DFT results

[LAK on r²SCAN geometries] amorphous InGaZnO4 (cooled at 3 K/ps), In atom (bonded to 5 O at 2.08 to 2.28 Å), defect-free, quenched sample 8 (remark: such values missed their lab check, which had only other elements; a learned potential made the glass): ¹¹⁵In quadrupole coupling C_Q (eQV_zz/h) = -140 MHz
[r²SCAN+rVV10] densified amorphous SiO2 network, one Ar atom, most favorable site in one cell, center to nearest glass atom 2.76 Å before insertion, shortest contact after insertion 2.88 Å for Ar–O, no thermal motion (remark: the glass is a bond-switching model): highest harmonic frequency of the guest (host atoms fixed) = 140 cm-1, harmonic vibrational frequency of the guest's 2nd highest mode with the glass atoms frozen = 120 cm-1, guest harm. vib. freq. (3rd highest, glass fixed) = 100 cm-1